ωB97M-V//ωB97X-D3(BJ) predicts that the gas-phase dissociation AlH(SMe)⁺ → Al(SMe)⁺ + H (remark: not checked against measurements) has a fragmentation energy at 0 K of 3.11 eV. r²SCAN gives a free-standing 0.81 nm diameter [100] nanowire of RuSi [Pm-3m] (12 atoms per repeat, as Ru6Si6, 300 K, current along the wire) (remark: not checked against measurements; magnetic here, unlike the bulk, perhaps spuriously; functionals differ widely on its moments; its moments gain little, and may vanish with more k-points) a ballistic conductance Gb of 6.07 G₀, a G_ballistic/A of 0.921 ×10¹⁵ S/m², a (G_bal/A)/(G_bal/A)_bulk of 2.13, a σ/σ_bulk (same constant τ) of 0.869 and a majority-spin fraction of the ballistic conductance of 42 %. r²SCAN predicts that F on O's site next to a vacancy of O in alpha-quartz SiO2 [P3221] (charge -1) (remark: such values missed their lab check) has an initial-state shift in O 1s core-electron binding energy (ΔCEBE) from its perfect-crystal value, for a single atom 1.9 Å from the defect center of -1.51 eV, an initial-state shift in O 1s core-electron binding energy (ΔCEBE) from its perfect-crystal value, for a single atom 2.1 Å from the defect center of -1.02 eV, an initial-state shift in O 1s core-electron binding energy (ΔCEBE) from its perfect-crystal value, for a single atom 2.3 Å from the defect center of -1.88 eV, an initial-state shift in O 1s core-electron binding energy (ΔCEBE) from its perfect-crystal value, for a single atom 2.8 Å from the defect center of -0.98 eV, an initial-state shift in O 1s core-electron binding energy (ΔCEBE) from its perfect-crystal value, for a single atom 3.0 Å from the defect center of -1.49 eV and an initial-state shift in O 1s core-electron binding energy (ΔCEBE) from its perfect-crystal value, for a single atom 3.1 Å from the defect center of -1.05 eV. TASK on r2SCAN geometries gives SnO2:H (P42/mnm, 1.04% of O sites, [H] = 5.7×10²⁰ cm⁻³) (without spin-orbit coupling, periodic arrangement of neutral dopant atoms, undoped bulk r2SCAN cell dimensions) (remark: not checked against measurements) a calculated band gap of the pristine host of 2.654 eV. PBEsol + non-self-consistent spin-orbit coupling on rescaled r2SCAN geometries predicts that a freestanding 0.68-nm-thick (110)-oriented thin film of iridium [No. 225] (5-atomic-layer slab, ordered N adsorption on the top side at a coverage of 9.5 × 10¹⁴ atoms/cm², conduction along [1-10] at 300 K) (remark: not checked against measurements) has a ballistic conductance per unit width at E − EF = -0.2 eV of 11.0 G₀/nm, a ballistic conductance per unit width at E − EF = -0.1 eV of 11.5 G₀/nm, a ballistic conductance per unit width at E − EF = +0.1 eV of 11.3 G₀/nm and a ballistic conductance per unit width at E − EF = +0.2 eV of 11.1 G₀/nm. r2SCAN-D4//ωB97X-D3(BJ) predicts that gaseous MoO2H (name: hydridodioxomolybdenum) (remark: not checked against measurements) has a vertical IE of 9.22 eV, an adiabatic ionisation potential (AIP) for forming the rearranged cation of 8.32 eV, an electron affinity at the fixed neutral geometry of 1.63 eV, an adiabatic electron affinity (AEA) of 2.13 eV and a negative-ion vertical detachment energy of 2.76 eV. RPBE//r2SCAN+rVV10 predicts that the removal of one surface atom as MoO2F2(g) on molybdenum (110) surface with a half-monolayer (2×1) oxygen overlayer in threefold hollow sites, after adsorption of 7.2 fluorine atoms per square nanometer (in-plane supercell area: 1.12 nm2) (remark: not checked against measurements; a rebuilt layer, which a real surface needn't reach; an upper bound) has a removal energy of the most easily removed site found, with surface species providing any ligands of 2.52 eV. ωB97X-D3(BJ) gives gaseous GaMe2(OH) (name: hydroxodimethylgallium) an energy of zero-point vibrations of 2.327 eV. DD-r2SCAN gives Rh at an interstitial site (Rh_i) in wurtzite gallium mononitride (net spin moment: 1 μB for charge +2, 2 μB for charge +1) an E(1+/2+) - E_VBM of 1.56 eV and an E_CBM - E(1+/2+) of 2.13 eV. RPBE//rev-vdW-DF2 predicts that the reaction Mo(N(CH3)2)2* → Mo(N(CH3)2)* + N(CH3)2* on Mo/N-terminated β-Mo2N(001) (remark: this method puts whole depositions too far uphill) has a reaction energy for separately adsorbed reactants and products of 0.90 eV. r²SCAN predicts that 3C-SiC (F-43m) with Te on 3.12% of the C sites (1.5×10²¹ cm⁻³) (periodic array of neutral dopants, at the undoped r2SCAN lattice, no spin-orbit coupling) (remark: not checked against measurements) has an EF − EC (rigid-band approximation, undoped host at the same electron concentration) of 0.960 eV and a density of states at EF with the host bands unperturbed and EF shifted to give the same electron concentration of 5.6e+21 per eV per cm³. r2SCAN molecular dynamics gives one impact of a neutral 6.8 eV Xe atom on clean Pt(111) (45° off-normal incidence, aimed along a line 1.53 Å from one top-layer Pt atom and 1.54 Å from another, substrate temperature 0 K) (remark: one trajectory, not a mean) a maximum depth reached by the incident Xe (zero at the highest slab atom, positive into the slab) of -1.89 Å, a distance of closest approach between the projectile and any Pt atom of 2.21 Å and a largest kinetic energy acquired by a recoiling Pt atom of the target of 1.22 eV.